Calculated properties

1. c-silicon, nearest-neighbor Zn_Si–F_i pair, charge 0, spin 1/2, about Cs symmetry, nucleus: F with 1 Si at 1.65 Å and 1 Zn at 2.07 Å, part of the defect, 2.89 Å from the atom with the most spin: HSE06 (remark: in a test radical the isotropic part was over 25% off the all-electron value) isotropic ¹⁹F hyperfine coupling a 60.6 MHz, axial ¹⁹F hyperfine coupling b (A∥ = a + 2b) 13.7 MHz
2. elementary step Mo(NH2)F2* → Mo(NH2)F* + F* on β-Mo2N(001) (Mo/N termination): optB88-vdW//rev-vdW-DF2 (remark: the same calculation in rev-vdW-DF2 missed its lab check) activation barrier from the adsorbed reactant 0.40 eV
3. gas-phase dissociative ionization e⁻ + GaMe(OAc) → Ga(OAc) + CH3⁺ + 2 e⁻: B2GP-PLYP-D3(BJ)//ωB97X-D3(BJ) (remark: not checked against measurements) thermochemical threshold energy at 0 K 10.81 eV
4. hydroxylated (0001) surface of hexagonal La2O3 with 10.0 OH groups per nm², surface O atom (bonded to 2 H and 2 La; donating an H bond to O, donating an H bond to S; 0.1 Å above the adsorbate-free surface's top heavy atom) beside reacted EtSH (split into C2H5S (on La) and H (on O)), 0.83 nm⁻² coverage: r2SCAN ΔSCF on r2SCAN+rVV10 geometries (remark: its lab check passed, but had no case like this; one of several forms of this termination; the surface is metastable, as it has a lower form; the substrate's O line converged slowly; other products may be lower) initial-state part of the O 1s shift (relative to the substrate's own line) 2.23 eV